Computed values

formula & space group & case & theory & remark & result \\
\hline
PbIn2O4 & C2/m & - & DFT (LDA) & - & electronic density of states near the Fermi level (within about 0.4 eV) 0.173 states/eV per atom \\
Zr$_3$Ni$_2$PdAl$_3$ & P$\bar{6}$2m & - & DFT-PBEsol & - & heat of formation -0.69 eV/atom \\
Mg$_5$YPt & Cmcm & Cd on the Mg site (10-fold site), 1-in-30 replacement & DFT (LDA) & - & electronic density of states near the Fermi level (within about 0.4 eV) 0.486 states/eV per atom \\
CrAl$_7$ & Fm$\bar{3}$m & neutral Cr-on-Al antisite defect (next to 12 Al), calculated in a cell of 32 atoms & DFT (r2SCAN) & - & electronic density of states near the Fermi level (within about 0.4 eV) 0.408 states/eV per atom; spin polarization near E$_F$ 6.58 %; largest local magnetic moment (spin contribution) 3.361 μB \\
CuSn$_2$ & Fm$\bar{3}$m & - & DFT (LDA) & doubtful: it includes the strain energy of another functional's geometry & heat of formation 0.01 eV/atom \\
α-MgCl2 & R-3m & sheet, 1 layer & rSCAN & - & EA 1.71 eV \\
Ba$_2$CuNi$_3$P$_8$ & P$\bar{4}$m2 & - & DFT (r2SCAN) & - & heat of formation -0.71 eV/atom \\
BaLaAu$_4$ & - & (11$\bar{2}$0) slab, approximately 7 Å thick, indexed in the ordered unit cell, with Cu on the outermost Au sites & AM05 & - & work function φ 2.45 eV \\